Computed values

Q: What does PET-MAD-S 1.6 (machine-learned potential) give for Ga3Al4P6As in R3m, no. 160?
A: The mean atomic volume is 20.7 A^3/atom.

Q: What does DFT (PBEsol) give for Na2GeClBr3 in Immm, no. 71?
A: The electron effective mass is 0.15 m0.

Q: What does DFT (PBEsol) give for SrZrF6 in Cmme (on the lattice of BaZrF6)?
A: The static relative permittivity is 16.7.

Q: What does vdW-DF-C09 give for Ca3SeC3 in Cmmm, no. 65 (+0.5% [010] uniaxial strain)?
A: The lowest zone-centre optic mode frequency (negative when imaginary) is 27.69 1/cm.

Q: What does r²SCAN+SOC give for Ta2NbWRu2 in Cmmm, no. 65 (20 GPa)?
A: The mean atomic volume is 15.0 A^3/atom.

Q: What does r2SCAN meta-GGA give for Pd3PtAg2S6 in P-3m1, no. 164 (16 GPa)?
A: The mean atomic volume is 15.9 A^3/atom.

Task: estimate the DFT-LDA result for F in Fmmm (at 2 GPa).
Answer: mean atomic volume 10.7 A^3/atom

Q: What does r2SCAN meta-GGA give for HgTlAs3O6 in R3 (remark: without LO-TO splitting)?
A: The highest optical phonon frequency at Γ is 824 1/cm.

Q: What does r2SCAN meta-GGA give for CuAu-ordered GaAlN2 (+1.12% shear, axes [100] and [001]) (remark: without LO-TO splitting)?
A: The highest optical phonon frequency at Γ is 709 1/cm.

Task: estimate the r2SCAN meta-GGA result for GePb4C4Sn in I-4.
Answer: mean atomic volume 20.2 A^3/atom

Task: estimate the SevenNet-0 (machine-learned potential) result for Cs2NbO3F in I4mm, no. 107.
Answer: heat of formation -2.46 eV atom⁻¹

Q: What does LAK give for Al2Si2SO5 in Cm, no. 8?
A: The computed band gap is 5.23 eV.

Task: estimate the MACE-MPA-0 (machine-learned potential) result for BeCd3SeTe3 in Amm2, no. 38.
Answer: heat of formation -0.47 eV atom⁻¹

Task: estimate the GW (G0W0@HSE06) result for POFCl2 in P21/c, no. 14 (6 GPa).
Answer: computed band gap 9.26 eV

Q: What does vdW-DF3-opt2 give for Ba2CaH6 in Fm-3m?
A: The mean atomic volume is 16.6 A^3/atom.

Q: What does DFT (PBEsol) give for Ga3AlAs2Sb2 in Pmm2?
A: The mean atomic volume is 25.6 A^3/atom.

Task: estimate the DFT (PBEsol) result for SrNbF7 in P21/m, no. 11.
Answer: static relative permittivity 10.1

Task: estimate the SG4 result for SnGe2Si5 in P-42m, no. 111 (-1% [001] uniaxial strain).
Answer: mean atomic volume 22.0 A^3/atom

Q: What does Stillinger-Weber (force field) give for Cd3HgS2Te2 in R3m, no. 160?
A: The single-crystal elastic constant C44 is 22.50 GPa, the Poisson's ratio (Hill) is 0.293, the polycrystalline longitudinal sound velocity is 3.598 km s⁻¹, the aggregate shear-wave velocity V_S is 1.947 km s⁻¹ and the Debye characteristic temperature from elastic data is 210.4 K.

Task: estimate the HSE06 hybrid DFT result for Na2TlInBr4 in P2/m, no. 10.
Answer: heat of formation -1.29 eV atom⁻¹

Q: What does r2SCAN meta-GGA give for Ga2Al5P4Sb3 in R3m, no. 160 (+4.5% biaxial strain in (11-20), no Poisson relaxation)?
A: The mean nearest-neighbour (NN) spacing is 2.508 Å, the min. Sb–1NN distance is 2.630 Å and the maximum first-shell Sb–neighbour separation r_max is 2.784 Å.

Task: estimate the r²SCAN+SOC result for Mo4Pt in R-3m, no. 166.
Answer: mean atomic volume 15.6 A^3/atom

Task: estimate the SevenNet-0 (machine-learned potential) result for PbNbP2O8 in C2/m, no. 12 (remark: without LO-TO splitting).
Answer: highest optical phonon frequency at Γ 1083 1/cm

Task: estimate the PET-OMat-S (machine-learned potential) result for Cu2InGaSeS3 in Cm, no. 8.
Answer: K_0 66 GPa

Q: What does QSGW give for rocksalt magnesium selenide in Fm-3m, no. 225?
A: The computed lowest direct band-gap energy E_dir is 4.596 eV.
As measured, MgSe (zincblende, F-43m) has a band gap of 4.0 eV.

Q: What does SG4 give for NbPd5Zn in P4/mmm, no. 123?
A: The computed band gap is 0.00 eV.

Task: estimate the r2SCAN meta-GGA result for Na2AgPO4 in I-42m, no. 121.
Answer: electron effective mass 0.47 m0

Q: What does DFT-LDA give for Li2IrIn in F-43m, no. 216?
A: The density of states N(E) averaged over approximately E_F ± 0.2 eV is 0.305 states/eV per atom and the mean magnitude of the group velocity on the Fermi surface is 8.145 10⁵ m/s.

Task: estimate the DFT (PBEsol) result for SnSi2CGe2 in I-4m2, no. 119.
Answer: a-axis lattice constant 3.692 Å, unit-cell parameter c 16.60 Å, ρ 4.876 g/cm3 and mean nearest-neighbour (NN) spacing 2.242 Å

Task: estimate the r2SCAN meta-GGA result for Mg2NiCu3 in R-3m, no. 166.
Answer: mean atomic volume 13.7 A^3/atom

Q: What does DFT (PBEsol) give for ThOsH6 in R-3m (+1% biaxial strain in the (10-10) plane)?
A: The lowest zone-centre optic mode frequency (negative when imaginary) is 66.71 1/cm, the direction-averaged optical dielectric constant is 9.682 and the orientationally averaged refractive index in the long-wavelength limit is 3.112.

Task: estimate the DD-RSH-CAM result for zincblende cadmium telluride in F-43m, no. 216 (biaxially strained by +2% in the (110) plane).
Answer: computed band gap 1.51 eV
Measurements on unstrained CdTe (F-43m) find a band gap of 1.45 eV (298 K).